DFT results

According to r2SCAN-D4//ωB97X-D3(BJ), the gas-phase dissociative electron attachment e⁻ + MoO(Me-amd) → MoO + Me-amd⁻ (Me-amd: N,N'-dimethylacetamidinato) (remark: not checked against measurements) has a thermodynamic threshold (T = 0 K) of 2.82 eV. At the B2GP-PLYP-D3(BJ)//ωB97X-D3(BJ) level, e + CBr → C+ + Br- + e (ion-pair production, gas phase) (remark: not checked against measurements) shows a thermodynamic threshold (T = 0 K) of 11.37 eV. At the CCSD(T)//ωB97X-D3(BJ) level, the gas-phase dissociative electron attachment e⁻ + InMe(nPr) → InMe⁻ + nPr (remark: not checked against measurements) shows a thermodynamic threshold (T = 0 K) of 0.74 eV. At the PBE0-D3(BJ)//ωB97X-D3(BJ) level, Cl⁻ production by DEA to gas-phase IrF3Cl with IrF3 as the neutral fragment (remark: not checked against measurements) shows a thermodynamic threshold (T = 0 K) of -0.51 eV. At the PBE0-D3(BJ)//ωB97X-D3(BJ) level, the gas-phase dissociative electron attachment e⁻ + SiMe3(NCO) → SiMe2(NCO) + CH3⁻ (remark: not checked against measurements) shows a thermodynamic threshold (T = 0 K) of 3.89 eV. According to PBE0-D3(BJ)//ωB97X-D3(BJ), dissociative ionization of gaseous ClO by electron impact to form O⁺ + Cl + 2 e⁻ (remark: not checked against measurements) has a thermodynamic threshold (T = 0 K) of 16.65 eV. At the ωB97M-V//ωB97X-D3(BJ) level, the gas-phase ion-pair formation e⁻ + BMe2(NMe3) → BMe(NMe3)⁺ + CH3⁻ + e⁻ (remark: not checked against measurements) shows a thermodynamic threshold (T = 0 K) of 8.87 eV. At the r2SCAN-D4//ωB97X-D3(BJ) level, the gas-phase dissociative electron attachment e⁻ + W(CO)4(SMe2) → W(CO)4⁻ + Me2S (remark: not checked against measurements) shows a thermodynamic threshold (T = 0 K) of -0.39 eV. According to r2SCAN-D4//ωB97X-D3(BJ), the gas-phase DEA reaction CH2ClBr + e⁻ → CHClBr⁻ + H (remark: not checked against measurements) has a thermodynamic threshold (T = 0 K) of 2.47 eV. According to B2GP-PLYP-D3(BJ)//ωB97X-D3(BJ), the gas-phase ion-pair formation e⁻ + SiMe(NH2)3 → SiMe(NH2)2⁺ + NH2⁻ + e⁻ (remark: not checked against measurements) has a thermodynamic threshold (T = 0 K) of 9.43 eV. At the B2GP-PLYP-D3(BJ)//ωB97X-D3(BJ) level, the gas-phase dissociative ionization e⁻ + SiH3(SMe) → SiH2(SMe) + H⁺ + 2 e⁻ (remark: not checked against measurements) shows a thermodynamic threshold (T = 0 K) of 17.28 eV. According to ωB97M-V//ωB97X-D3(BJ), the gas-phase dissociative electron attachment e⁻ + Al(OAc)3 → Al(OAc)2⁻ (rearranged) + OAc (remark: not checked against measurements) has a thermodynamic threshold (T = 0 K) of 4.88 eV. At the ωB97M-V//ωB97X-D3(BJ) level, the gas-phase dissociative electron attachment e⁻ + SiH(OH)2 → SiH(OH)⁻ + OH (remark: not checked against measurements) shows a thermodynamic threshold (T = 0 K) of 3.58 eV. At the ωB97M-V//ωB97X-D3(BJ) level, the appearance of H⁺ from gaseous ZrH2Cl2 under electron impact (co-products: ZrHCl2 + 2 e⁻) (remark: not checked against measurements) shows a thermodynamic threshold (T = 0 K) of 16.44 eV. According to PBE0-D3(BJ)//ωB97X-D3(BJ), electron-impact ion-pair formation from gas-phase MoBr2(CO)3 producing MoBr2(CO)2⁻ and CO⁺ (remark: not checked against measurements; a ground state's spin is unsure) has a thermodynamic threshold (T = 0 K) of 12.17 eV. At the ωB97M-V//ωB97X-D3(BJ) level, the gas-phase ion-pair formation e⁻ + Zn(SMe)2 → Zn(SMe)⁺ + SMe⁻ + e⁻ (remark: not checked against measurements) shows a thermodynamic threshold (T = 0 K) of 9.25 eV. At the r2SCAN-D4//ωB97X-D3(BJ) level, the gas-phase ion-pair formation e⁻ + PtBr3 → PtBr2⁺ + Br⁻ + e⁻ (remark: not checked against measurements; a ground state's spin is unsure) shows a thermodynamic threshold (T = 0 K) of 8.40 eV. According to PBE0-D3(BJ)//ωB97X-D3(BJ), O⁻ production by DEA to gas-phase WOBr4 with WBr4 as the neutral fragment (remark: not checked against measurements) has a thermodynamic threshold (T = 0 K) of 4.38 eV. According to r2SCAN-D4//ωB97X-D3(BJ), the ionizing electron–Lu(OH)3 collision in the gas phase that yields the Lu(OH)2 cation, a neutral OH fragment and 2 free electrons (remark: not checked against measurements) has a thermodynamic threshold (T = 0 K) of 11.11 eV. At the B2GP-PLYP-D3(BJ)//ωB97X-D3(BJ) level, the gas-phase dissociative ionization e⁻ + SiMe3(CF3) → SiMe2(CF3) + CH3⁺ + 2 e⁻ (remark: not checked against measurements) shows a thermodynamic threshold (T = 0 K) of 13.70 eV. At the PBE0-D3(BJ)//ωB97X-D3(BJ) level, the gas-phase dissociative electron attachment e⁻ + Mo(NtBu)2 → Mo(NtBu)⁻ + NtBu (remark: not checked against measurements; a ground state's spin is unsure) shows a thermodynamic threshold (T = 0 K) of 3.94 eV. According to ωB97M-V//ωB97X-D3(BJ), the gas-phase dissociative ionization e⁻ + OsBr2 → OsBr + Br⁺ + 2 e⁻ (remark: not checked against measurements; includes a large, rough spin-orbit shift) has a thermodynamic threshold (T = 0 K) of 15.27 eV. According to r2SCAN-D4//ωB97X-D3(BJ), the gas-phase ion-pair formation e⁻ + Sn(O)H → SnO⁺ + H⁻ + e⁻ (remark: not checked against measurements) has a thermodynamic threshold (T = 0 K) of 9.85 eV. According to r2SCAN-D4//ωB97X-D3(BJ), the gas-phase ion-pair formation e⁻ + CH2C≡CH → C2H⁻ + CH2⁺ + e⁻ (parent molecule: propargyl radical) (remark: not checked against measurements) has a thermodynamic threshold (T = 0 K) of 14.00 eV. According to B2GP-PLYP-D3(BJ)//ωB97X-D3(BJ), the gas-phase reaction e + TiH3(SH) → SH⁺ + TiH3 + 2e (remark: not checked against measurements) has a thermodynamic threshold (T = 0 K) of 13.61 eV. At the PBE0-D3(BJ)//ωB97X-D3(BJ) level, the gas-phase reaction e + W(C2H4)(CO)4 → CO⁺ + W(C2H4)(CO)3 + 2e (remark: not checked against measurements) shows a thermodynamic threshold (T = 0 K) of 16.03 eV. At the r2SCAN-D4//ωB97X-D3(BJ) level, the gas-phase dissociative electron attachment e⁻ + Sc(SiMe3)Cl2 → ScCl2⁻ + SiMe3 (remark: not checked against measurements) shows a thermodynamic threshold (T = 0 K) of 0.74 eV. At the CCSD(T)//ωB97X-D3(BJ) level, the polar dissociation of an isolated VCl3I molecule to VCl2I⁺ and Cl⁻ by electron impact (remark: not checked against measurements; some of this molecule's thresholds have a large triples correction) shows a thermodynamic threshold (T = 0 K) of 8.44 eV. According to ωB97M-V//ωB97X-D3(BJ), the appearance of Br⁺ from gaseous SiBr4 under electron impact (co-products: SiBr3 + 2 e⁻) (remark: not checked against measurements) has a thermodynamic threshold (T = 0 K) of 15.46 eV. According to ωB97M-V//ωB97X-D3(BJ), the gas-phase dissociative ionization e⁻ + AcOMe → OAc + CH3⁺ + 2 e⁻ (parent molecule: methyl acetate) has a thermodynamic threshold (T = 0 K) of 13.51 eV. According to B2GP-PLYP-D3(BJ)//ωB97X-D3(BJ), the polar dissociation of an isolated CHFBrI molecule to CHFI⁺ and Br⁻ by electron impact (remark: not checked against measurements) has a thermodynamic threshold (T = 0 K) of 7.52 eV. At the ωB97M-V//ωB97X-D3(BJ) level, O⁻ production by DEA to gas-phase CrO2F with CrOF as the neutral fragment (remark: not checked against measurements; unsure, as CCSD(T) disagrees) shows a thermodynamic threshold (T = 0 K) of 2.77 eV.